Computed values

1. Ga2CaBa2As4 (C2/m): r²SCAN+rVV10 RMS atomic displacement (Ba, a axis, 298 K) 0.108 angstrom, root-mean-square displacement of barium atoms along b at 298 K 0.107 angstrom, Ba c-axis RMS displacement at 298 K 0.113 angstrom, RMS atomic displacement (Ca, a axis, 298 K) 0.109 angstrom, root-mean-square displacement of calcium atoms along b at 298 K 0.096 angstrom, Ca c-axis RMS displacement at 298 K 0.099 angstrom
2. Ca5SrS6 (C2/m): r2SCAN RMS atomic displacement (S, a axis, 298 K) 0.088 angstrom, root-mean-square displacement of sulfur atoms along b at 298 K 0.088 angstrom, S c-axis RMS displacement at 298 K 0.088 angstrom
3. NiMg4O5 (C2/m): r²SCAN+U RMS atomic displacement (Mg, a axis, 298 K) 0.063 angstrom, root-mean-square displacement of magnesium atoms along b at 298 K 0.062 angstrom, Mg c-axis RMS displacement at 298 K 0.063 angstrom, RMS atomic displacement (Ni, a axis, 298 K) 0.058 angstrom, root-mean-square displacement of nickel atoms along b at 298 K 0.058 angstrom, Ni c-axis RMS displacement at 298 K 0.058 angstrom
4. ZnCo2SbO6 (P1): r²SCAN+U RMS atomic displacement (Sb, a axis, 298 K) 0.058 angstrom, root-mean-square displacement of antimony atoms along b at 298 K 0.057 angstrom, Sb c-axis RMS displacement at 298 K 0.063 angstrom, RMS atomic displacement (O, a axis, 298 K) 0.075 angstrom, root-mean-square displacement of oxygen atoms along b at 298 K 0.074 angstrom, O c-axis RMS displacement at 298 K 0.080 angstrom